| Formula | Case | Functional | Pb charge in Knizia's intrinsic atomic orbital scheme [e] | Intrinsic-atomic-orbital partial charge of the malonate ligand [e] | IAO charge per coordinated H2O (avg.) [e] | Hydroxo ligand charge q(OH) from IAO population analysis [e] | Intrinsic atomic orbital (IAO) charge of the most positive hydrogen [e] |
|---|---|---|---|---|---|---|---|
| [Pb(C3H2O4)(OH)(H2O)2]- (solvent: water) | distorted seesaw, singlet, ligand bound by 1 carboxyl O; ligand, in any protonation state: malonate | ωB97M-V/SMD//B3LYP-D4 with no outer waters | 1.24 | -1.60 | 0.02 | -0.68 | 0.409 |